Calculated properties

When PtIr6Rh [Fm-3m] is calculated with r²SCAN, the volume is 14 Å³/atom.
When sodium hexafluoroarsenate [Pn-3] is calculated with r2SCAN+rVV10, the E_f is -2.6 eV atom⁻¹.
We ran HSE on LaZnSbO [P4/nmm] and found that its calculated E_g^dir is 0.58 eV.
When SmSCl [Pmmn] is calculated with r2SCAN+rVV10, the volume is 28 Å³/atom.